r2SCAN+rVV10 gives a 4-atom Re nanocluster on the CH<sub>3</sub>-capped Si(111) surface, one CH<sub>3</sub> per top Si atom (lowest form found, unreacted with the surface) (remark: this method missed its lab check; may include a change of the surface itself; rests on an intact structure that is metastable against reacting with the surface) an E<sub>b</sub>/n relative to isolated adatoms (positive = attractive) of 3.11 eV, an energy to remove one atom from the cluster as an isolated adatom of 5.24 eV and a dissociation energy into adsorbed 2-atom and 2-atom clusters of 5.84 eV.
HSE06 ΔSCF on r2SCAN+rVV10 geometries predicts that an F atom (in C4F4; bonded to C; F-C 1.35 Å; one of 2 alike) of reacted hexafluorobutadiene (split into C4F4 (on O and Zr) and 2 × F (on Zr)) on bare monoclinic ZrO2(-111) (coverage 0.75 per nm²) (remark: not checked against measurements; other products may be lower) has a core-level F 1s binding-energy shift (relative to F bonded to C in gaseous C4F6, a weighted mean over 6 such atoms) of -2.17 eV.
CCSD(T)//ωB97X-D3(BJ) predicts that the gas-phase dissociative electron attachment e⁻ + TeCl(OtBu) → TeCl⁻ + OtBu (remark: not checked against measurements) has a reaction threshold energy from thermochemistry at 0 K of 0.10 eV.
HSEsol gives La on Zr's site next to Y on Zr's site in ZrSiO4 (space group I41/amd) (in its lowest form at each charge) (remark: not checked against measurements) an Ω<sub>rel</sub> for q = -1 with E<sub>F</sub> at the valence-band maximum of 24.6 Å^3 and a V<sub>rel</sub> (q = -1, E<sub>F</sub> = CBM) of 20.6 Å^3.
rev-vdW-DF2 gives the reaction CH3N(CH3)CH2CHNCH2* → CH3N(CH3)CH2CHNCH* + H* on Al-terminated NiAl(100) (remark: this method missed its lab check) a transition-state energy relative to the adsorbed reactant of 0.40 eV.
r2SCAN on HSE06 geometries gives Ti<sub>Hf</sub>-P<sub>Si</sub> in zircon-type HfSiO<sub>4</sub> (charge -3, spin 1, about C1 symmetry, nucleus: Si with 4 O at 1.65 to 1.74 Å and 1 P at 2.33 Å, 3.53 Å from the atom with the most spin) a Voronoi spin population of the atom of 0.006 electrons.
r2SCAN+rVV10 gives the reaction In* + F* + CF3COOH(g) → In(CF3COO)* + HF(g) at a top In atom (originally bonded to 6 F) on InF3(01-12) (1.17 nm² cell) (remark: not checked against measurements) a ligand-uptake reaction energy of -0.68 eV.
r²SCAN gives decohesion at a (100) layer of chromium atoms substituting for copper in Cu (space group No. 225) (3.92 Cr per nm² or 1 per 4 primitive cells of the plane, neutral cell, cut between atomic planes 1.79 Å apart) a traction at a rigid opening displacement of 0.25 Å of 17.3 GPa, a traction at a rigid opening displacement of 0.45 Å of 22.4 GPa, a traction at a rigid opening displacement of 0.58 Å of 23.1 GPa, a traction at a rigid opening displacement of 0.65 Å of 22.9 GPa, a traction at a rigid opening displacement of 0.9 Å of 20.5 GPa and a traction at a rigid opening displacement of 1.4 Å of 12.7 GPa.
LAK on r2SCAN geometries predicts that an O atom (neighbours Ga at 1.79 Å (which has 4 O), In at 2.11 Å (5 O), In at 2.14 Å (6 O); 3.22 Å from the defect) at an O vacancy with one H 2.5 Å away (charge -1; as H on metal; the missing O was bonded to 2 Ga and 1 Zn; the metals nearest to the vacant site are Ga at 1.4 Å, Zn at 1.6 Å, Ga at 2.9 Å, Ga at 3.4 Å and Zn at 3.4 Å) in a-InGaZnO (In:Ga:Zn = 2:3:1) (remark: such values missed their lab check; a learned potential made the glass; metals trap two of the electrons, and in HSE06 such forms are almost never as stable as charge +1) has a ¹⁷O NMR quadrupolar coupling parameter C_Q of 4.45 MHz and an EFG asymmetry parameter η of 0.82.
r2SCAN-D4//ωB97X-D3(BJ) gives the reactant complex of the gas-phase ligand exchange NbH3Cp2 + AlCl3 → NbH3CpCl + AlCpCl2 (singlet) (remark: not checked against measurements) an enthalpy change from the free reactants at 298 K of -125.6 kJ/mol.
harmonic transition-state theory on r2SCAN+rVV10//rev-vdW-DF2 predicts that the dissociation of adsorbed Co(CO)<sub>4</sub> into adsorbed Co(CO)<sub>3</sub> and CO on the Al/Co-terminated CoAl(110) surface bearing 3.3 C<sub>2</sub>H<sub>5</sub> per nm² (0.91 nm² cell) (remark: the same calculation in rev-vdW-DF2 missed its lab check on clean surfaces' barriers; it may split as it lands; the barrier may be too high, as the path starts above the reactants' lowest state; the slab's lower magnetic state isn't used; may be too fast, as any rise to the separated fragments isn't counted) has a log10(k<sub>f</sub>/s⁻¹) at 200 °C of 2.8, a log10(k<sub>f</sub>/s⁻¹) at 300 °C of 4.5 and a log10(k<sub>f</sub>/s⁻¹) at 400 °C of 5.7.
r2SCAN+rVV10 predicts that the reaction S-S + NH3 → S-NH2 + H-S of one molecule with one S-S bond in amorphous-phase GeS<sub>2</sub> (at one 2.02 Å bond picked as typical, with the attacked S bonded to 1 S and 1 Ge, and the leaving S to 1 S and 1 Ge at an angle of 105° to the bond) (remark: this method missed its lab check on reaction energies; a learned potential made the glass) has an overall reaction energy from the free gas molecule and guest-free glass to the product (negative if downhill) of 0.36 eV.
r²SCAN gives an O atom (of a hydroxyl; neighbours In at 2.17 Å (which has 6 O), In at 2.20 Å (6 O); H at 0.972 Å; 0.97 Å from the defect) at interstitial H (charge -1; as a hydroxyl; nearest metals In at 2.4 Å, In at 2.6 Å, Zn at 2.7 Å, Zn at 2.7 Å and In at 2.8 Å) in amorphous In-Zn oxide (In:Zn = 2:1) (remark: not checked against measurements; a learned potential made the glass; it may ionize in a larger cell; metals trap two of the electrons, and in HSE06 such forms are almost never as stable as charge +1; without the cell's charged background, about 0.2 eV higher per unit of positive charge; with the core hole its sign may differ) an initial-state O 1s core-level binding energy shift relative to the O average in the defect-free film of 0.76 eV and an initial-state O 1s core-level binding energy shift relative to the same atom in the defect-free structure of 0.92 eV.
r²SCAN predicts that Br trapped at a vacancy of Al in PtAl2 (space group Fm-3m) (Br next to 4 Pt and 6 Al) has an energy quantum of the softest of the three localised bromine vibrations with the host held fixed of 15 meV, a Br vibrational energy ħω (middle of three modes, frozen host lattice) of 15 meV and a highest Br vibrational frequency ħω in the rigid-lattice approximation of 15 meV.
rev-vdW-DF2 gives the band of the Mo-N stretch of N bonded to Mo and Si (mixed with the Si-N stretch of N bonded to Mo and Si; twist of NH2 bonded to two Si; one mode per cell) at the reacting site after the step N-H* + MoF6 → N-MoF5* + HF on β-Si3N4(0001) with 6.0 NH2 and 6.0 NH per nm² (1.5 nm² cell) (remark: other bonds also changed, which the equation doesn't show; the product may have lower forms) a mean bond length ⟨r⟩ of the stretching bonds of 1.784 angstrom.
r²SCAN gives zinc at the Σ11 [1-10](332) symmetrical tilt grain boundary in body-centered cubic molybdenum (1.07 solute atoms per nm²) (remark: this method missed its lab check) a most negative segregation energy among the sites, from the most stable site in bulk Mo (negative = attractive) of -0.66 eV.
r2SCAN+rVV10//rev-vdW-DF2 gives Rh(CH<sub>2</sub>CHCH<sub>2</sub>)<sub>3</sub>* → Rh(CH<sub>2</sub>CHCH<sub>2</sub>)<sub>2</sub>* + CH<sub>2</sub>CHCH<sub>2</sub>* on Rh(111) precovered with 10.2 O atoms/nm² (1.57 nm² cell) (remark: the same calculation in rev-vdW-DF2 missed its lab check on clean surfaces' barriers; an adsorbed state may be short-lived; the path may rise further; only an estimate, as no saddle converged; the slab's lower magnetic state isn't used) a transition-state energy relative to the adsorbed reactant of 0.21 eV.
optB88-vdW//rev-vdW-DF2 gives the reaction 21/5 Ti5Si3(s) + SiH3CH3(g) → 17/5 Ti5Si4(s) + 3 TiH2(s) + TiC(s) (remark: not checked against measurements) an electronic energy change of the reaction, ΔE of -4.53 eV, a Gibbs reaction energy at 200 °C, all gases at 1 bar each of -3.40 eV, a Gibbs reaction energy at 300 °C, all gases at 1 bar each of -3.14 eV and a Gibbs reaction energy at 400 °C, all gases at 1 bar each of -2.87 eV.
PBEsol on rescaled r2SCAN geometries gives the bound P–vacancy pair, with the vacancy on the Si site, in IrSi (space group No. 62) (P next to 6 Ir and 2 Si, including the vacancy's formation, P taken from P2 gas, removed Si referred to the pure element) (remark: not checked against measurements) an energy of solution ΔE<sub>sol</sub> (ZPE not included) of -0.79 eV and an energy of solution corrected for zero-point vibrations using r2SCAN frequencies of -0.75 eV.
PBEsol ΔSCF on HSE06 geometries gives an O atom (bonded to 4 Hf at 2.11 to 2.66 Å; 2.2 Å from the defect's centre; 1.7 Å into the amorphous HfO2 from the SiO2/HfO2 interface nearest the channel's upper face) at an O vacancy (charge +2; 3.5 Å into the amorphous HfO2 from the SiO2/HfO2 interface nearest the channel's upper face) in a stack of HfO<sub>2</sub>/SiO<sub>2</sub>/(110) Si heterostructure (remark: atoms' shifts narrowly missed their lab check; one small model of the interface; includes a wider rearrangement of the stack; atoms move off their sites; the defect has rebonded away from its first site; a final state kept from drawing electrons into an empty level) an O 1s core-level shift (CLS) referenced to the same atom in the defect-free cell of 0.25 eV, an initial-state O 1s binding energy shift relative to the same atom in the defect-free structure of 0.33 eV and a final-state contribution to the O 1s core-level shift relative to the same atom without the defect of -0.08 eV.
r2SCAN+rVV10 predicts that an isolated slab with 5 metal-atom layers built from bulk non-polar Pbcn HfO<sub>2</sub> in the (111) orientation (indexed on a 4.9 × 5.7 × 5.2 Å cell, at -1.5% biaxial strain, bare) (remark: not checked against measurements; it may have no barrier to the lower form; only metastable) has a layer-averaged bond length for cation layer 1 (layer 1 at the face with the higher vacuum level) of 2.072 angstrom, a layer-averaged bond length for cation layer 2 (layer 1 at the face with the higher vacuum level) of 2.082 angstrom, a layer-averaged bond length for cation layer 3 (layer 1 at the face with the higher vacuum level) of 2.089 angstrom, a layer-averaged bond length for cation layer 4 (layer 1 at the face with the higher vacuum level) of 2.106 angstrom and a layer-averaged bond length for cation layer 5 (layer 1 at the face with the higher vacuum level) of 2.091 angstrom.
r²SCAN gives Be on Ga's site at the Ga core of the 90° Shockley partial in GaSb (space group F-43m) (Burgers vector 1/6⟨112⟩, line along ⟨110⟩, glide plane (111), core structure: glide set, with the double-period reconstruction, one defect per 17.3 Å of line) a distance between Be and its closest neighboring atom at the core, charge -1 of 2.44 angstrom, a Löwdin charge on Be at the dislocation core in charge state -1 of 1.30 e, a core-centre distance of the minimum-energy site, charge -1 of 4.4 angstrom and a ΔV/V (Voronoi) of its most favorable site in the clean core (q = -1) of -3.0 %.
r2SCAN+rVV10 predicts that the band of the O-H stretch of OH bonded to two Al (the higher in wavenumber of 2 such; 2 modes per cell) at the reacting site before the step O-H* + RuCp2 → O-Ru(C5H5)* + CpH on hydroxylated α-Al2O3(0001), with 15.3 bridging OH per nm² (1.4 nm² cell) (remark: such values missed their lab check in r2SCAN+rVV10) has a mean harmonic wavenumber weighted by IR intensity of 3865 cm-1, an anharmonicity-corrected wavenumber (Morse model) of 3678 cm-1 and a harmonic wavenumber with deuterium substituted for hydrogen of 2813 cm-1.
RPBE predicts that a regular Al-O bond in the near-interface region of Al<sub>2</sub>SiO<sub>5</sub> on the (0001) surface of GaN (1.4 Å into the amorphous Al2SiO5 from interface 1, the Ga face, (0001), of GaN against Al2SiO5, total charge 0, reaction: Al-O + H2 → Al-H + H-O) (remark: one path at one site in one model; the bonds that change differ from those named; not checked against measurements) has a forward reaction barrier of 2.49 eV, an activation energy for the reverse reaction, E<sub>a</sub>,r of 0.50 eV and a ΔE<sub>rxn</sub> of 1.99 eV.